Simulation summary

formula	system	functional	remark	d(C–O) at the transition state for the bond being cleaved [Å]	magnitude of the TS imaginary frequency with the slab atoms held fixed [cm⁻¹]	net atomic Bader charges summed over the adsorbate in the transition state [e]	ΔZPE‡ (forward) [eV]
CHCHO(a) → C2H2(a) + O(a) on the Ni(111) facet	-	rev-vdW-DF2	-	1.77	421	-1.10	-0.07
elementary step HCOOH* → HCO* + OH* on Mo(110) at an F precoverage of 10.7 nm⁻²	1.12 nm² cell	rev-vdW-DF2	the layer has a lower arrangement that the search missed; the barrier may be too high, as the path starts above the reactants' lowest state; the layer rearranges into a higher form than its reference, and a lower one may exist	1.82	315	-0.83	-0.05